Computed values

CaPS3, neutral Ca vacancy in a sheet, 40-atom cell | HISS | calculated widest gap near the Fermi level: 3.699 eV | net spin moment of the cell: 2 μB | largest spin moment on one atom: 0.290 μB
RbBS3 (P2_1/c), (001) surface, 5.6 Å film | WC | ionization potential: 4.4 eV
Hf2ZrNb2S10 (P3m1), neutral missing S atom (site 9 of 10), 45-atom cell, from the pure elements | rVV10 | defect formation energy: 2.0 eV
Au4Ag (C2/m), (110) surface, 3.4 Å film | SevenNet-l3i5 (machine-learned potential) (remark: doubtful) | surface energy: 0.8 J/m²
VPd3Cu2, (101)-oriented slab, about 13 Å thick ({301} on the underlying tetragonal axes) | PBEsol | calculated band gap: 0.0 eV
Hf2PtS3Se3, neutral S vacancy (site 1 of 3) in a sheet, 27-atom cell | TM | ionization potential: 5.8 eV
Ca2GaAl2 (C2/m), (010) surface, 8.9 Å film | r2SCAN | work function: 3.5 eV
FeZn2 (I4/mmm), (110) surface, 5.5 Å film | r2SCAN | surface energy: 1.6 J/m²
Ti6PdSn (Pm-3), neutral Ti-on-Sn antisite, 32-atom cell, from the pure elements | HSE06 (remark: doubtful: it includes the strain energy of another functional's geometry) | defect formation energy: 2.4 eV
Fe3Ge2 (R-3m) | r2SCAN (remark: doubtful) | lowest optical phonon at the zone centre (negative if imaginary): 97.35 cm⁻¹
ordered PtS0.25Se1.25Te0.5 (P3m1) | r2SCAN+rVV10 | lattice constant a: 3.801 Å | lattice constant c: 20.52 Å
thortveitite-type Sc2Ge2O7 (C2/m), Y substituting for Sc, 1 in 6 | revPBE0 | calculated widest gap near the Fermi level: 7.049 eV | calculated gap between filled and empty levels: 7.049 eV
GeTe (P3m1), atomically thin sheet, 2 layers | HSE03+SOC (remark: doubtful: this k-mesh is coarse for a metal) | electron affinity: 4.0 eV [lab value: GeTe (R3m): electron affinity 4.2 eV (2e+20 carriers per cm³, from Al-Al2O3-GeTe junction, tunnelling)]
Ag2CdSnS3Se (Cm) | r2SCAN | energy of formation: -0.4 eV per atom
ordered Ga0.75Al0.25As (P3m1), (11-20) surface, 4.0 Å film | PBE0@PBE | ionization potential: 6.4 eV
Mo5Ru8Co (Cm), Ti atom occupying a Mo lattice site (next to 8 Mo and 4 Ru), 1 in 15 | HSE12s | density of states within about 0.4 eV of the Fermi level: 0.768 states/eV per atom
Zr2TiGeO8 (Imm2) | HISS | calculated band gap: 4.6 eV
SrIrRhO6 (P312) | rev-vdW-DF2 | net moment: 0.2 μB per atom
Sr2ZnGa4Ge3 (P-4m2), neutral Ge vacancy (4-fold site), 40-atom cell | r2SCAN | mean outward shift of the defect site's first shell of neighbours: -0.076 Å | largest shift of a host atom: 0.086 Å
YCuSe2 (P2_1/c), In atom occupying an Y lattice site, 1 in 8 | HSE06 | lattice constant a: 6.635 Å | lattice constant b: 7.289 Å | lattice constant c: 7.056 Å | mean distance from the doped site to its 11 nearest neighbours: 3.147 Å | change in volume per atom: -0.033 %
ScSnTe (P4/nmm), (001) surface, 8.8 Å film | PBEsol | calculated band gap: 0.0 eV
CuAl4 (I4/mmm), (110) surface, 8.0 Å film | PBEsol (remark: doubtful) | density of states within about 0.2 eV of the Fermi level: 0.346 states/eV per atom
Se3S (P1) | r2SCAN+D3(BJ) | energy of mixing from Se and S in the C2221 structure: 14.99 meV/atom
RuCo4Ni (Amm2), (010) surface, 7.5 Å film | HSE06 | calculated band gap: 0.0 eV